Calculated properties

HSE06 with spin–orbit coupling gives the SiGe (Ge content 50%)/SiGe (Ge content 68.75%) heterojunction, pseudomorphic on Si$_{0.75}$Ge$_{0.25}$(001) a band offset CBM(second layer) − CBM(first layer) of 0.067 eV, a band offset VBM(first layer) − VBM(second layer) of -0.198 eV, a computed E$_{g}$(first layer) of 0.902 eV and a computed E$_{g}$(second layer) of 0.771 eV. HSE06 with spin–orbit coupling predicts that the SiGe (Ge content 15.625%)/SiSn (Sn content 3.125%) heterojunction, pseudomorphic on Si$_{0.75}$Ge$_{0.25}$(110) has a band offset CBM(second layer) − CBM(first layer) of -0.046 eV, a band offset VBM(first layer) − VBM(second layer) of 0.024 eV, a computed E$_{g}$(first layer) of 1.053 eV and a computed E$_{g}$(second layer) of 1.030 eV. a dielectric-dependent hybrid with spin–orbit coupling gives the β-(Al0.375Ga0.625)2O3/β-(Al0.75Ga0.25)2O3 heterojunction, pseudomorphic on β-(Al0.75Ga0.25)2O3(−201) a band offset CBM(second layer) − CBM(first layer) of 0.693 eV, a computed E$_{g}$(first layer) of 6.102 eV and a computed E$_{g}$(second layer) of 7.043 eV. HSE06 with spin–orbit coupling predicts that the Hg$_{0.5}$Zn$_{0.5}$S$_{0.3125}$Te$_{0.6875}$/ZnTe heterojunction, pseudomorphic on ZnTe(001) has a band offset CBM(second layer) − CBM(first layer) of 1.331 eV, a band offset VBM(first layer) − VBM(second layer) of 0.045 eV, a computed E$_{g}$(first layer) of 0.613 eV and a computed E$_{g}$(second layer) of 1.989 eV. a dielectric-dependent hybrid with spin–orbit coupling predicts that the Sr$_{0.5}$Ca$_{0.5}$ZrO$_{3}$/BaZr$_{0.25}$Sn$_{0.75}$O$_{3}$ heterojunction, pseudomorphic on BaZr$_{0.25}$Sn$_{0.75}$O$_{3}$(001) (remark: this method failed a lab check: barrier for electrons) has a band offset CBM(second layer) − CBM(first layer) of -1.289 eV. HSE06 with spin–orbit coupling predicts that the InAlAs (In content 93.75%)/InGaAs (In content 75%) heterojunction, pseudomorphic on GaSb(001) has a band offset CBM(second layer) − CBM(first layer) of -0.079 eV, a band offset VBM(first layer) − VBM(second layer) of -0.086 eV, a computed E$_{g}$(first layer) of 0.359 eV and a computed E$_{g}$(second layer) of 0.194 eV. HSE06 with spin–orbit coupling gives the AlAsP (P content 18.75%)/InGaP (In content 50%) heterojunction, pseudomorphic on GaAs(001) a band offset CBM(second layer) − CBM(first layer) of 0.133 eV, a band offset VBM(first layer) − VBM(second layer) of -0.153 eV, a computed E$_{g}$(first layer) of 1.959 eV and a computed E$_{g}$(second layer) of 1.940 eV. HSE06 with spin–orbit coupling gives InAs0.6875P0.3125/In0.75Al0.25As on In0.8125Ga0.1875As(001) a band offset CBM(second layer) − CBM(first layer) of 0.186 eV, a band offset VBM(first layer) − VBM(second layer) of 0.018 eV, a computed E$_{g}$(first layer) of 0.610 eV and a computed E$_{g}$(second layer) of 0.814 eV. HSE06 with spin–orbit coupling predicts that the GaAsP (P content 43.75%)/InAlP (In content 43.75%) heterojunction, pseudomorphic on AlAs$_{0.5}$P$_{0.5}$(110) has a band offset CBM(second layer) − CBM(first layer) of -0.406 eV, a band offset VBM(first layer) − VBM(second layer) of 0.518 eV, a computed E$_{g}$(first layer) of 1.894 eV and a computed E$_{g}$(second layer) of 2.005 eV. HSE06 with spin–orbit coupling gives the SiGe (Ge content 59.375%)/SiGe (Ge content 34.375%) heterojunction, pseudomorphic on Si$_{0.75}$Ge$_{0.25}$(001) a band offset CBM(second layer) − CBM(first layer) of -0.095 eV, a band offset VBM(first layer) − VBM(second layer) of 0.257 eV, a computed E$_{g}$(first layer) of 0.834 eV and a computed E$_{g}$(second layer) of 0.996 eV. a dielectric-dependent hybrid with spin–orbit coupling gives BaHf0.75Ti0.25O3/SrSnO3 on BaHf0.75Ti0.25O3(001) (remark: this method failed a lab check: barrier for electrons) a band offset CBM(second layer) − CBM(first layer) of -0.864 eV. a dielectric-dependent hybrid with spin–orbit coupling gives the β-Al$_{0.75}$In$_{0.25}$GaO$_{3}$/β-(Al$_{0.25}$Ga$_{0.75}$)$_{2}$O$_{3}$ heterojunction, pseudomorphic on β-Al$_{0.75}$Ga$_{1.25}$O$_{3}$(001) a band offset CBM(second layer) − CBM(first layer) of 0.017 eV, a computed E$_{g}$(first layer) of 5.610 eV and a computed E$_{g}$(second layer) of 5.611 eV.